Calculated properties

1. uncovered (110) face of tantalum, surface Ta atom (bonded to 10 Ta, and to Cl of the adsorbate; level with the adsorbate-free surface's top heavy atom; one of 7 alike) beside reacted MoCl5 (split into Mo (on Ta) and 5 × Cl (on Ta)), 0.81 nm⁻² coverage: RPBE ΔSCF on r2SCAN+rVV10 geometries (remark: its lab check passed, but had no case like this; other products may be lower) Ta 4f7/2 core-level binding energy relative to EF (calibrated against one experimental peak) 21.93 eV, Ta 4f7/2 relative binding energy (substrate line set to zero) 0.36 eV